Simulation summary

compound & space group & system & theory & result \\
\hline
TaSiP & P4/nmm & - & PBEsol & C33 433.2 GPa; C44 81.47 GPa; Poisson's ratio (Voigt–Reuss–Hill average) 0.253; longitudinal sound velocity v$_l$ (polycrystalline) 6.168 km/s; transverse acoustic velocity v$_T$ in polycrystalline form 3.546 km/s; θ$_D$ from elastic constants 477.2 K \\
In$_4$GaB$_2$P$_7$ & Imm2 & under biaxial strain of +3% in the (010) plane & BLYP+D3(BJ) & computed minimum direct band gap 0.438 eV \\